DFT results

crystal & space group & method & r2SCAN plasma frequency [eV] & 300 K resistivity of 8-nm-wide square nanowires calculated with the r²SCAN functional [μΩ·cm] & ρph(77 K) from Ziman's formula with r2SCAN [μΩ·cm] & Drude mean free time of electrons at 300 K from the r2SCAN functional [fs] & phonon-limited temperature coefficient of resistivity α (r2SCAN, 300 K) [% per K] & ρ_max/ρ_min over crystal directions \\
\hline
PmMgGe & I4/mmm & DFT-r2SCAN & 2.90 & 63.9 & 7.54 & 12.7 & 0.358 & 2.02 \\